Relaxed structures from a DFT study of Pd at the coincidence interface of Ir(111) with Ti-terminated TiN(111)

They can include metastable forms and reference structures, such as a clean host or a free molecule. Learned potentials proposed many of the starting structures, and made any amorphous part.

A periodic cell (Ir95N39PdTi52), relaxed in r2SCAN with the first 42 atoms held:
187
Lattice="10.8748 0 0 -5.4374 9.4178 0 5.4374 -3.1393 22.7769" pbc="T T T"
N 8.325 -2.415 18.509
N 11.258 -1.698 18.538
N 14.237 -1.001 18.509
N 6.295 -0.256 18.518
N 9.211 0.513 18.538
N 12.149 1.181 18.538
N 10.056 3.412 18.509
N 2.066 4.091 18.518
N 7.945 5.579 18.518
N -0.002 6.277 18.484
N 4.222 1.892 18.575
N 7.121 2.71 18.575
N 4.963 4.812 18.575
Ti 12.946 -2.128 19.702
Ti 5.066 -1.48 19.694
Ti 7.995 -0.733 19.702
Ti 10.873 -0.001 19.678
Ti 2.955 0.66 19.691
Ti 5.984 1.402 19.691
Ti 8.822 2.229 19.691
Ti 11.678 2.857 19.702
Ti 3.658 3.531 19.691
Ti 6.664 4.481 19.691
Ti 9.62 5.127 19.694
Ti 1.621 5.767 19.694
Ti 4.53 6.526 19.691
Ir 9.544 -0.803 21.832
Ir 12.232 -0.751 21.832
Ir 10.843 1.551 21.832
Ir -0.002 6.277 21.841
Ir 4.015 -0.765 21.875
Ir 6.721 -0.771 21.879
Ir 8.104 1.493 21.891
Ir 2.676 1.65 21.891
Ir 9.526 3.86 21.875
Ir 1.407 3.979 21.879
Ir 8.178 6.206 21.879
Ir 2.766 6.319 21.875
Ir 5.526 6.272 21.891
Ir 5.365 1.597 22.014
Ir 6.806 3.848 22.014
Ir 4.136 3.97 22.014
Ir -0.027 1.563 1.38
Ir 2.697 1.575 1.364
Ir 5.454 1.575 1.367
Ir 8.157 1.561 1.367
Ir -1.409 3.928 1.405
Ir 1.316 3.901 1.399
Ir 4.061 3.905 1.367
Ir 6.777 3.948 1.366
Ir 2.735 6.246 1.406
Ir -2.729 6.329 1.4
Ir -0.006 6.283 1.442
Ir 5.439 6.296 1.369
Ir 1.394 8.616 1.399
Ir 4.092 8.624 1.379
Ir -4.083 8.663 1.381
Ir -1.346 8.675 1.406
Ir 1.344 0.8 3.594
Ir 4.075 0.807 3.603
Ir 6.793 0.792 3.593
Ir 9.503 0.786 3.587
Ir -0.028 3.14 3.598
Ir 2.708 3.144 3.596
Ir 5.429 3.147 3.591
Ir 8.131 3.143 3.598
Ir -1.38 5.504 3.609
Ir 1.355 5.489 3.607
Ir 4.081 5.489 3.596
Ir 6.787 5.504 3.595
Ir 2.727 7.843 3.599
Ir -2.726 7.876 3.598
Ir -0.001 7.865 3.606
Ir 5.436 7.855 3.59
Ir 2.709 0.016 5.81
Ir 5.447 0.02 5.809
Ir 8.162 0.016 5.807
Ir 10.863 0.012 5.817
Ir 1.345 2.353 5.81
Ir 4.071 2.36 5.818
Ir 6.791 2.374 5.818
Ir 9.5 2.369 5.812
Ir -0.02 4.713 5.801
Ir 2.707 4.7 5.812
Ir 5.419 4.722 5.82
Ir 8.128 4.733 5.811
Ir -1.375 7.086 5.801
Ir 1.36 7.07 5.801
Ir 4.066 7.071 5.817
Ir 6.773 7.086 5.812
Ir 6.812 -0.762 7.988
Ir 9.521 -0.784 8.026
Ir 4.097 -0.739 8.001
Ir 12.231 -0.748 8.04
Ir 2.72 1.587 8.046
Ir 5.447 1.596 8.03
Ir 8.138 1.59 8.045
Ir 10.839 1.584 8.041
Ir 1.327 3.905 8.001
Ir 4.063 3.915 8.026
Ir 6.765 3.953 8.027
Ir 9.461 3.961 8.01
Ir 2.707 6.246 8.013
Ir -0.01 6.297 7.972
Ir 5.407 6.284 8.049
Ir 8.117 6.327 8.004
Ir 1.257 5.446 10.187
Ir -1.391 5.592 10.18
Ir 0.026 7.845 10.153
Ir 4.142 0.787 10.309
Ir 6.848 0.791 10.313
Ir 9.51 0.797 10.337
Ir 2.653 3.127 10.311
Ir -0.099 3.16 10.296
Ir 5.423 3.152 10.35
Ir 8.12 3.222 10.306
Ir 4.03 5.438 10.319
Ir 6.758 5.572 10.315
Pd 2.744 7.768 10.316
Ir -2.683 7.946 10.296
Ir 1.314 0.823 10.355
Ir 5.483 7.888 10.359
Ti 4.907 -1.425 12.493
Ti 7.919 -0.641 12.515
Ti 10.868 -0.018 12.503
Ti 2.878 0.716 12.484
Ti 5.801 1.471 12.496
Ti 8.802 2.123 12.482
Ti 0.905 2.873 12.501
Ti 3.816 3.631 12.496
Ti 6.696 4.278 12.495
Ti 9.655 4.926 12.493
Ti 1.778 5.843 12.506
Ti 4.655 6.53 12.489
Ti 7.501 7.173 12.496
N 9.599 -1.196 13.642
N 12.536 -0.526 13.646
N 10.489 1.687 13.648
N 0.478 4.588 13.617
N -1.679 6.698 13.614
N 1.224 7.51 13.598
N 4.579 0.238 13.664
N 7.511 0.986 13.677
N 2.548 2.401 13.676
N 5.441 3.13 13.703
N 8.37 3.831 13.668
N 3.378 5.309 13.675
N 6.263 5.993 13.681
Ti 6.266 -0.246 14.843
Ti 7.948 5.531 14.846
Ti 0.006 6.272 14.808
Ti 2.929 7.015 14.845
Ti 11.275 -1.703 14.867
Ti 3.333 -0.988 14.855
Ti 9.207 0.489 14.868
Ti 12.144 1.188 14.87
Ti 4.189 1.915 14.863
Ti 7.117 2.651 14.859
Ti 10.056 3.367 14.858
Ti 2.108 4.097 14.851
Ti 5.015 4.817 14.864
N 12.957 -2.192 16.087
N 5.016 -1.46 16.074
N 7.941 -0.718 16.085
N 10.875 -0.007 16.094
N 2.935 0.703 16.098
N 5.859 1.445 16.112
N 8.793 2.179 16.099
N 11.727 2.89 16.088
N 3.769 3.609 16.114
N 6.689 4.34 16.112
N 9.627 5.065 16.075
N 1.673 5.795 16.073
N 4.587 6.515 16.099
Ti 6.685 -1.93 17.326
Ti 9.606 -1.203 17.318
Ti 12.546 -0.504 17.317
Ti 4.611 0.228 17.34
Ti 7.542 0.974 17.332
Ti 10.47 1.693 17.315
Ti 2.51 2.392 17.332
Ti 8.366 3.873 17.342
Ti 0.425 4.585 17.326
Ti 3.334 5.304 17.341
Ti 6.259 6.041 17.333
Ti 9.199 6.747 17.326
Ti 5.437 3.137 17.378

A periodic cell (Ir95N39PdTi52), relaxed in r2SCAN with the first 42 atoms held:
187
Lattice="10.8748 0 0 -5.4374 9.4178 0 5.4374 -3.1393 22.7769" pbc="T T T"
N 8.325 -2.415 18.509
N 11.258 -1.698 18.538
N 14.237 -1.001 18.509
N 6.295 -0.256 18.518
N 9.211 0.513 18.538
N 12.149 1.181 18.538
N 10.056 3.412 18.509
N 2.066 4.091 18.518
N 7.945 5.579 18.518
N -0.002 6.277 18.484
N 4.222 1.892 18.575
N 7.121 2.71 18.575
N 4.963 4.812 18.575
Ti 12.946 -2.128 19.702
Ti 5.066 -1.48 19.694
Ti 7.995 -0.733 19.702
Ti 10.873 -0.001 19.678
Ti 2.955 0.66 19.691
Ti 5.984 1.402 19.691
Ti 8.822 2.229 19.691
Ti 11.678 2.857 19.702
Ti 3.658 3.531 19.691
Ti 6.664 4.481 19.691
Ti 9.62 5.127 19.694
Ti 1.621 5.767 19.694
Ti 4.53 6.526 19.691
Ir 9.544 -0.803 21.832
Ir 12.232 -0.751 21.832
Ir 10.843 1.551 21.832
Ir -0.002 6.277 21.841
Ir 4.015 -0.765 21.875
Ir 6.721 -0.771 21.879
Ir 8.104 1.493 21.891
Ir 2.676 1.65 21.891
Ir 9.526 3.86 21.875
Ir 1.407 3.979 21.879
Ir 8.178 6.206 21.879
Ir 2.766 6.319 21.875
Ir 5.526 6.272 21.891
Ir 5.365 1.597 22.014
Ir 6.806 3.848 22.014
Ir 4.136 3.97 22.014
Ir -0.027 1.561 1.379
Ir 2.699 1.571 1.367
Ir 5.457 1.572 1.366
Ir 8.159 1.559 1.367
Ir -1.409 3.925 1.403
Ir 1.316 3.9 1.4
Ir 4.062 3.904 1.367
Ir 6.779 3.946 1.367
Ir 2.736 6.243 1.405
Ir -2.727 6.326 1.401
Ir -0.005 6.279 1.443
Ir 5.441 6.293 1.368
Ir 1.395 8.614 1.399
Ir 4.094 8.622 1.38
Ir -4.082 8.66 1.379
Ir -1.343 8.672 1.404
Ir 1.348 0.796 3.587
Ir 4.076 0.805 3.597
Ir 6.795 0.788 3.593
Ir 9.505 0.781 3.589
Ir -0.023 3.136 3.604
Ir 2.71 3.14 3.593
Ir 5.431 3.143 3.591
Ir 8.134 3.139 3.6
Ir -1.377 5.504 3.614
Ir 1.358 5.485 3.608
Ir 4.084 5.486 3.597
Ir 6.789 5.501 3.594
Ir 2.73 7.839 3.598
Ir -2.724 7.873 3.596
Ir 0.003 7.862 3.606
Ir 5.439 7.851 3.59
Ir 2.714 0.01 5.814
Ir 5.449 0.015 5.81
Ir 8.165 0.01 5.811
Ir 10.867 0.005 5.815
Ir 1.348 2.345 5.812
Ir 4.075 2.351 5.82
Ir 6.794 2.367 5.82
Ir 9.503 2.361 5.81
Ir -0.017 4.707 5.799
Ir 2.712 4.693 5.81
Ir 5.422 4.713 5.82
Ir 8.131 4.726 5.809
Ir -1.372 7.084 5.8
Ir 1.364 7.067 5.799
Ir 4.073 7.066 5.814
Ir 6.777 7.082 5.811
Ir 4.106 -0.766 7.993
Ir 6.825 -0.772 8.009
Ir 9.521 -0.798 8.041
Ir 12.241 -0.752 8.048
Ir 2.711 1.583 8.031
Ir 5.454 1.585 8.023
Ir 8.141 1.592 8.039
Ir 10.842 1.577 8.041
Ir 1.326 3.898 8.001
Ir 4.069 3.899 8.037
Ir 6.768 3.942 8.028
Ir 9.465 3.952 8.014
Ir 2.716 6.241 8.004
Ir -0.012 6.285 7.963
Ir 5.42 6.272 8.038
Ir 8.124 6.32 8.001
Ir 1.289 5.462 10.167
Ir -1.381 5.587 10.176
Ir 0.073 7.817 10.18
Pd 4.154 0.796 10.335
Ir 6.879 0.767 10.312
Ir 2.646 3.132 10.311
Ir -0.094 3.154 10.294
Ir 8.122 3.216 10.308
Ir 4.016 5.448 10.304
Ir 6.776 5.566 10.315
Ir 2.746 7.78 10.288
Ir -2.691 7.924 10.284
Ir 1.311 0.814 10.357
Ir 9.512 0.76 10.36
Ir 5.44 3.171 10.356
Ir 5.462 7.879 10.359
Ti 4.901 -1.435 12.5
Ti 7.921 -0.671 12.498
Ti 10.867 -0.009 12.512
Ti 2.846 0.716 12.499
Ti 5.839 1.481 12.499
Ti 8.801 2.126 12.486
Ti 0.899 2.877 12.5
Ti 3.818 3.639 12.487
Ti 6.697 4.284 12.499
Ti 9.651 4.929 12.493
Ti 1.781 5.867 12.495
Ti 4.636 6.548 12.484
Ti 7.491 7.179 12.493
N 9.597 -1.192 13.649
N 12.534 -0.518 13.647
N 4.582 0.249 13.634
N 0.475 4.594 13.613
N -1.688 6.697 13.615
N 1.22 7.511 13.613
N 7.513 0.993 13.68
N 10.484 1.691 13.653
N 2.547 2.404 13.674
N 5.439 3.135 13.703
N 8.369 3.834 13.671
N 3.372 5.317 13.67
N 6.256 6 13.679
Ti 6.257 -0.238 14.838
Ti 2.106 4.099 14.845
Ti 7.945 5.538 14.847
Ti 0.001 6.269 14.81
Ti 11.28 -1.699 14.869
Ti 3.336 -0.98 14.851
Ti 9.199 0.495 14.87
Ti 12.138 1.194 14.875
Ti 4.19 1.916 14.856
Ti 7.114 2.663 14.865
Ti 10.053 3.37 14.858
Ti 5.011 4.822 14.861
Ti 2.927 7.014 14.856
N 12.957 -2.189 16.087
N 5.015 -1.457 16.073
N 7.939 -0.716 16.086
N 10.872 -0.005 16.095
N 2.935 0.706 16.097
N 5.857 1.448 16.11
N 8.791 2.182 16.101
N 11.726 2.894 16.089
N 3.767 3.611 16.111
N 6.687 4.344 16.113
N 9.624 5.067 16.076
N 1.671 5.794 16.074
N 4.585 6.517 16.099
Ti 6.685 -1.928 17.324
Ti 9.607 -1.202 17.318
Ti 12.546 -0.503 17.317
Ti 4.61 0.23 17.341
Ti 7.542 0.974 17.33
Ti 10.469 1.693 17.317
Ti 2.51 2.393 17.331
Ti 8.366 3.875 17.343
Ti 0.426 4.587 17.326
Ti 3.333 5.305 17.341
Ti 6.256 6.041 17.333
Ti 9.198 6.749 17.325
Ti 5.436 3.137 17.377

A slab (Ir96N39PdTi52, net moment 7.9 μB), relaxed in r2SCAN with the first 42 atoms held:
188
Lattice="10.8748 0 0 -5.4374 9.4178 0 0 0 33.45" pbc="T T F"
N 9.21 0.513 12.511
N 1.273 1.18 12.511
N 4.221 1.892 12.548
N 7.12 2.71 12.548
N -0.82 3.412 12.482
N 2.065 4.091 12.491
N 4.962 4.812 12.548
N -2.931 5.579 12.491
N -0.003 6.277 12.458
N 2.887 7.002 12.482
N 5.82 7.72 12.511
N -2.076 8.417 12.482
N 0.857 9.162 12.491
Ti 2.953 0.66 13.664
Ti 5.983 1.402 13.664
Ti 8.821 2.228 13.664
Ti 0.802 2.857 13.676
Ti 3.657 3.531 13.664
Ti 6.663 4.481 13.664
Ti -1.256 5.127 13.667
Ti 1.619 5.767 13.667
Ti 4.529 6.525 13.664
Ti -3.367 7.29 13.676
Ti -0.372 7.937 13.667
Ti 2.556 8.684 13.676
Ti 5.435 9.417 13.651
Ir -0.034 1.551 15.805
Ir -1.351 3.859 15.848
Ir -0.003 6.277 15.814
Ir 2.764 6.319 15.848
Ir 4.106 8.614 15.805
Ir -4.081 8.667 15.805
Ir -1.423 8.653 15.848
Ir 8.103 1.493 15.865
Ir 2.675 1.649 15.865
Ir 1.406 3.979 15.853
Ir -2.698 6.206 15.853
Ir 5.525 6.271 15.865
Ir 1.283 8.647 15.853
Ir 5.364 1.596 15.988
Ir 6.804 3.847 15.988
Ir 4.135 3.97 15.988
Pd -0.003 6.275 4.604
Ti 2.924 0.721 6.505
Ti 5.85 1.445 6.511
Ti 8.781 2.173 6.505
Ti 0.833 2.894 6.497
Ti 3.759 3.624 6.511
Ti 6.692 4.345 6.511
Ti -1.248 5.077 6.492
Ti 1.659 5.799 6.492
Ti 4.596 6.519 6.505
Ti -3.352 7.244 6.497
Ti -0.421 7.955 6.492
Ti 2.508 8.693 6.497
Ti 5.434 9.417 6.496
N 4.595 0.252 7.618
N 7.526 0.968 7.613
N -0.419 1.688 7.609
N 2.509 2.411 7.613
N 5.434 3.138 7.617
N 8.353 3.854 7.618
N 0.417 4.583 7.609
N 3.355 5.308 7.618
N 6.267 6.034 7.613
N -1.68 6.76 7.609
N 1.254 7.488 7.609
N 4.179 8.211 7.609
N -3.769 8.932 7.609
Ti 9.198 0.483 8.815
Ti 1.254 1.206 8.815
Ti 4.184 1.93 8.828
Ti 7.106 2.659 8.828
Ti -0.848 3.378 8.822
Ti 2.092 4.1 8.821
Ti 5.014 4.825 8.828
Ti -2.936 5.551 8.82
Ti -0.003 6.277 8.813
Ti 2.93 6.995 8.822
Ti 5.852 7.725 8.815
Ti -2.091 8.458 8.822
Ti 0.835 9.181 8.82
N 2.928 0.718 10.066
N 5.855 1.452 10.077
N 8.783 2.178 10.066
N 0.84 2.893 10.058
N 3.764 3.616 10.077
N 6.683 4.345 10.077
N -1.26 5.069 10.056
N 1.672 5.793 10.056
N 4.592 6.518 10.066
N -3.356 7.239 10.058
N -0.421 7.97 10.056
N 2.506 8.699 10.058
N 5.434 9.416 10.062
Ti 4.613 0.232 11.319
Ti 7.543 0.976 11.31
Ti -0.408 1.696 11.295
Ti 2.508 2.392 11.311
Ti 8.361 3.879 11.319
Ti 0.422 4.586 11.307
Ti 3.329 5.301 11.319
Ti 6.252 6.045 11.31
Ti -1.68 6.754 11.307
Ti 1.249 7.491 11.307
Ti 4.167 8.217 11.296
Ti -3.768 8.918 11.296
Ti 5.434 3.138 11.351
Ir 1.344 0.803 18.115
Ir 9.502 0.763 18.115
Ir 0.006 3.152 18.119
Ir -1.343 5.479 18.135
Ir 1.357 5.517 18.135
Ir -2.714 7.833 18.119
Ir -0.025 7.837 18.136
Ir 2.699 7.848 18.119
Ir 5.457 7.848 18.115
Ir 4.033 0.783 18.156
Ir 6.756 0.759 18.152
Ir 5.434 3.138 18.193
Ir 8.176 3.102 18.156
Ir 2.713 3.184 18.151
Ir 4.094 5.53 18.155
Ir 6.833 5.472 18.151
Ir 8.152 0 20.343
Ir -1.349 2.341 20.345
Ir 1.36 2.354 20.343
Ir 0.008 4.705 20.344
Ir -1.369 7.055 20.344
Ir 1.355 7.072 20.345
Ir 4.08 7.079 20.345
Ir 6.795 7.06 20.343
Ir -2.737 9.412 20.345
Ir 5.435 9.417 20.334
Ir 6.797 2.344 20.364
Ir 4.067 2.356 20.364
Ir -2.708 4.693 20.354
Ir 2.723 4.726 20.354
Ir 5.443 4.714 20.364
Ir -0.021 9.413 20.354
Ir -0.001 1.566 22.577
Ir 2.713 1.566 22.578
Ir 5.435 1.566 22.578
Ir 8.159 1.566 22.578
Ir -1.359 3.921 22.571
Ir 1.357 3.922 22.57
Ir 4.074 3.925 22.578
Ir 6.797 3.923 22.578
Ir -2.721 6.278 22.57
Ir -0.002 6.277 22.564
Ir 2.717 6.281 22.571
Ir 5.435 6.282 22.578
Ir -4.083 8.632 22.577
Ir -1.365 8.631 22.571
Ir 1.358 8.632 22.57
Ir 4.078 8.634 22.577
Ir 1.357 0.783 24.786
Ir 4.075 0.782 24.783
Ir 6.795 0.783 24.783
Ir 9.515 0.783 24.787
Ir 0 3.138 24.782
Ir 2.717 3.139 24.782
Ir 5.436 3.138 24.784
Ir 8.157 3.137 24.783
Ir -1.359 5.491 24.779
Ir 1.357 5.495 24.779
Ir 4.076 5.495 24.783
Ir 6.796 5.493 24.782
Ir -2.721 7.845 24.782
Ir -0.004 7.846 24.779
Ir 2.716 7.849 24.783
Ir 5.435 7.848 24.787
Ir 8.154 0.001 26.956
Ir -1.359 2.353 26.956
Ir 1.361 2.353 26.956
Ir 4.077 2.352 26.954
Ir 6.796 2.353 26.954
Ir 0.001 4.707 26.952
Ir 2.719 4.708 26.953
Ir 5.436 4.707 26.954
Ir 8.156 4.706 26.953
Ir -1.361 7.06 26.952
Ir 1.358 7.063 26.952
Ir 4.076 7.063 26.956
Ir 6.795 7.06 26.956
Ir -2.72 9.415 26.956
Ir -0.002 9.417 26.953
Ir 5.436 9.417 26.958

A slab (Ir96N39PdTi52, net moment 8.2 μB), relaxed in r2SCAN with the first 42 atoms held:
188
Lattice="10.8748 0 0 -5.4374 9.4178 0 0 0 33.45" pbc="T T F"
N 9.21 0.513 12.511
N 1.273 1.18 12.511
N 4.221 1.892 12.548
N 7.12 2.71 12.548
N -0.82 3.412 12.482
N 2.065 4.091 12.491
N 4.962 4.812 12.548
N -2.931 5.579 12.491
N -0.003 6.277 12.458
N 2.887 7.002 12.482
N 5.82 7.72 12.511
N -2.076 8.417 12.482
N 0.857 9.162 12.491
Ti 2.953 0.66 13.664
Ti 5.983 1.402 13.664
Ti 8.821 2.228 13.664
Ti 0.802 2.857 13.676
Ti 3.657 3.531 13.664
Ti 6.663 4.481 13.664
Ti -1.256 5.127 13.667
Ti 1.619 5.767 13.667
Ti 4.529 6.525 13.664
Ti -3.367 7.29 13.676
Ti -0.372 7.937 13.667
Ti 2.556 8.684 13.676
Ti 5.435 9.417 13.651
Ir -0.034 1.551 15.805
Ir -1.351 3.859 15.848
Ir -0.003 6.277 15.814
Ir 2.764 6.319 15.848
Ir 4.106 8.614 15.805
Ir -4.081 8.667 15.805
Ir -1.423 8.653 15.848
Ir 8.103 1.493 15.865
Ir 2.675 1.649 15.865
Ir 1.406 3.979 15.853
Ir -2.698 6.206 15.853
Ir 5.525 6.271 15.865
Ir 1.283 8.647 15.853
Ir 5.364 1.596 15.988
Ir 6.804 3.847 15.988
Ir 4.135 3.97 15.988
Pd 5.431 3.137 4.613
Ti 2.924 0.724 6.493
Ti 5.846 1.467 6.505
Ti 8.779 2.171 6.492
Ti 0.839 2.898 6.502
Ti 3.78 3.617 6.505
Ti 6.674 4.33 6.505
Ti -1.257 5.069 6.504
Ti 1.669 5.795 6.504
Ti 4.598 6.519 6.492
Ti -3.351 7.238 6.502
Ti -0.423 7.967 6.504
Ti 2.502 8.697 6.502
Ti 5.433 9.416 6.494
N 4.594 0.236 7.612
N 7.531 0.968 7.612
N -0.422 1.69 7.602
N 2.507 2.407 7.612
N 8.367 3.861 7.612
N 0.417 4.585 7.611
N 3.342 5.316 7.612
N 6.265 6.038 7.612
N -1.678 6.759 7.611
N 1.252 7.487 7.611
N 4.178 8.208 7.602
N -3.766 8.933 7.602
N 5.434 3.138 7.675
Ti 9.201 0.485 8.812
Ti 1.254 1.203 8.812
Ti 4.174 1.919 8.838
Ti 7.121 2.656 8.838
Ti -0.841 3.379 8.815
Ti 2.092 4.098 8.818
Ti 5.009 4.839 8.838
Ti -2.937 5.553 8.818
Ti -0.003 6.277 8.812
Ti 2.926 7 8.815
Ti 5.849 7.726 8.811
Ti -2.093 8.452 8.815
Ti 0.837 9.181 8.818
N 2.926 0.714 10.067
N 5.856 1.45 10.077
N 8.788 2.178 10.067
N 0.842 2.892 10.059
N 3.761 3.616 10.077
N 6.685 4.347 10.077
N -1.26 5.069 10.054
N 1.671 5.793 10.054
N 4.589 6.522 10.066
N -3.357 7.238 10.059
N -0.421 7.969 10.054
N 2.506 8.701 10.059
N 5.435 9.416 10.062
Ti 4.614 0.232 11.32
Ti 7.542 0.976 11.313
Ti -0.411 1.695 11.294
Ti 2.508 2.393 11.313
Ti 5.434 3.138 11.35
Ti 8.361 3.88 11.32
Ti 0.422 4.585 11.308
Ti 3.328 5.301 11.32
Ti 6.253 6.044 11.313
Ti -1.68 6.754 11.309
Ti 1.249 7.491 11.308
Ti 4.169 8.215 11.294
Ti -3.767 8.92 11.294
Ir 1.344 0.803 18.115
Ir 9.502 0.763 18.115
Ir 0.006 3.152 18.118
Ir -1.342 5.479 18.135
Ir 1.357 5.517 18.135
Ir -2.714 7.833 18.119
Ir -0.025 7.837 18.136
Ir 2.699 7.848 18.118
Ir 5.457 7.848 18.115
Ir 4.033 0.782 18.155
Ir 6.756 0.76 18.152
Ir 5.434 3.138 18.193
Ir 8.176 3.103 18.156
Ir 2.713 3.184 18.151
Ir 4.094 5.53 18.155
Ir 6.833 5.472 18.151
Ir 8.152 0 20.343
Ir -1.349 2.342 20.345
Ir 1.36 2.354 20.343
Ir 0.008 4.705 20.344
Ir -1.369 7.055 20.344
Ir 1.355 7.072 20.344
Ir 4.08 7.079 20.345
Ir 6.795 7.06 20.343
Ir -2.737 9.412 20.345
Ir 5.435 9.417 20.334
Ir 6.797 2.344 20.364
Ir 4.068 2.356 20.364
Ir -2.708 4.693 20.354
Ir 2.724 4.726 20.354
Ir 5.443 4.714 20.364
Ir -0.021 9.413 20.354
Ir -0.001 1.566 22.577
Ir 2.713 1.566 22.578
Ir 5.435 1.566 22.578
Ir 8.159 1.566 22.578
Ir -1.358 3.921 22.57
Ir 1.357 3.922 22.57
Ir 4.074 3.925 22.578
Ir 6.798 3.923 22.578
Ir -2.721 6.278 22.57
Ir -0.002 6.277 22.564
Ir 2.717 6.281 22.571
Ir 5.435 6.282 22.578
Ir -4.083 8.632 22.577
Ir -1.364 8.631 22.571
Ir 1.358 8.632 22.57
Ir 4.078 8.634 22.577
Ir 1.358 0.783 24.786
Ir 4.075 0.782 24.783
Ir 6.795 0.783 24.783
Ir 9.515 0.783 24.787
Ir 0.001 3.138 24.782
Ir 2.717 3.139 24.782
Ir 5.436 3.138 24.784
Ir 8.157 3.137 24.783
Ir -1.359 5.491 24.779
Ir 1.358 5.495 24.779
Ir 4.076 5.495 24.783
Ir 6.796 5.493 24.782
Ir -2.721 7.845 24.782
Ir -0.003 7.846 24.779
Ir 2.716 7.849 24.783
Ir 5.436 7.848 24.787
Ir 8.155 0.001 26.956
Ir -1.359 2.354 26.956
Ir 1.361 2.353 26.956
Ir 4.077 2.353 26.954
Ir 6.796 2.354 26.954
Ir 0.001 4.707 26.952
Ir 2.719 4.708 26.953
Ir 5.437 4.708 26.954
Ir 8.156 4.706 26.953
Ir -1.361 7.061 26.952
Ir 1.358 7.063 26.952
Ir 4.076 7.063 26.955
Ir 6.795 7.06 26.955
Ir -2.719 9.415 26.956
Ir -0.002 9.417 26.953
Ir 5.437 9.417 26.958
